DFT results

CCSD(T)//ωB97X-D3(BJ) gives the gas-phase dissociative electron attachment e⁻ + Si(nPr)Cl2 → SiCl2⁻ + nPr (remark: not checked against measurements) a thermochemical threshold energy at 0 K of 0.75 eV.

PBE0-D3(BJ)//ωB97X-D3(BJ) gives the gas-phase dissociative ionization e⁻ + TiF2Cl → TiFCl⁺ + F + 2 e⁻ (remark: not checked against measurements; an electronic state is unsure) a thermochemical threshold energy at 0 K of 14.07 eV.

ωB97M-V//ωB97X-D3(BJ) predicts that the gas-phase ion-pair formation e⁻ + ZrCp(NH2) → ZrCp⁺ + NH2⁻ + e⁻ (remark: not checked against measurements) has a thermochemical threshold energy at 0 K of 9.10 eV.

PBE0-D3(BJ)//ωB97X-D3(BJ) gives the gas-phase electron–PbO2 collision process yielding the PbO⁺ fragment ion, a neutral O atom and 2 free electrons (remark: not checked against measurements) a thermochemical threshold energy at 0 K of 10.61 eV.

ωB97M-V//ωB97X-D3(BJ) predicts that the electron-induced cleavage of a free AlH3(CO) molecule into neutral AlH3, the CO⁺ fragment ion and 2 outgoing electrons (remark: not checked against measurements) has a thermochemical threshold energy at 0 K of 14.61 eV.

CCSD(T)//ωB97X-D3(BJ) predicts that the gas-phase dissociative electron attachment e⁻ + AsH2(NHMe) → AsH2 + NHMe⁻ (remark: not checked against measurements) has a thermochemical threshold energy at 0 K of 2.08 eV.

r2SCAN-D4//ωB97X-D3(BJ) predicts that the gas-phase ion-pair formation e⁻ + MeOCH2CH2OMe → CH3OCH2CH2O⁺ (as loosely held pieces) + CH3⁻ + e⁻ (parent molecule: 1,2-dimethoxyethane) (remark: not checked against measurements) has a thermochemical threshold energy at 0 K of 9.36 eV.

CCSD(T)//ωB97X-D3(BJ) gives the gas-phase dissociative ionization e⁻ + FeBr2(CO) → FeBr(CO) + Br⁺ + 2 e⁻ (remark: not checked against measurements) a thermochemical threshold energy at 0 K of 14.67 eV.

PBE0-D3(BJ)//ωB97X-D3(BJ) gives the gas-phase ion-pair formation e⁻ + Si(NsBu2) → Si⁻ + NsBu2⁺ (rearranged) + e⁻ (remark: not checked against measurements) a thermochemical threshold energy at 0 K of 6.84 eV.

B2GP-PLYP-D3(BJ)//ωB97X-D3(BJ) predicts that the gas-phase dissociative ionization e⁻ + MoO2Cl(NEtMe) → MoOCl(NEtMe) + O⁺ + 2 e⁻ (remark: not checked against measurements; a ground state's spin is unsure) has a thermochemical threshold energy at 0 K of 20.52 eV.

ωB97M-V//ωB97X-D3(BJ) predicts that the gas-phase dissociative ionization e⁻ + HfCl2(NEtMe) → HfCl2 + NEtMe⁺ (rearranged) + 2 e⁻ (remark: not checked against measurements) has a thermochemical threshold energy at 0 K of 9.10 eV.

ωB97M-V//ωB97X-D3(BJ) gives the gas-phase dissociative electron attachment e⁻ + TiCpH2 → TiCpH⁻ + H (remark: not checked against measurements; a ground state's spin is unsure) a thermochemical threshold energy at 0 K of 2.25 eV.

PBE0-D3(BJ)//ωB97X-D3(BJ) predicts that the reaction CuF2(g) + e⁻ → CuF(g) + F⁻(g) (remark: not checked against measurements) has a thermochemical threshold energy at 0 K of 0.59 eV.

PBE0-D3(BJ)//ωB97X-D3(BJ) gives the gas-phase ion-pair dissociation e⁻ + CHF2CHF2 → CHF2CHF⁺ + F⁻ + e⁻ (parent molecule: 1,1,2,2-tetrafluoroethane) (remark: not checked against measurements) a thermochemical threshold energy at 0 K of 11.05 eV.

PBE0-D3(BJ)//ωB97X-D3(BJ) gives the gas-phase electron–CHF2OCH3 collision process yielding the CH3OCHF⁺ fragment ion, a neutral F atom and 2 free electrons (parent molecule: difluoromethyl methyl ether) a thermochemical threshold energy at 0 K of 12.09 eV.

CCSD(T)//ωB97X-D3(BJ) predicts that the gas-phase dissociative electron attachment e⁻ + Te(NH2)(NEtMe) → Te(NEtMe) + NH2⁻ (remark: not checked against measurements) has a thermochemical threshold energy at 0 K of 1.51 eV.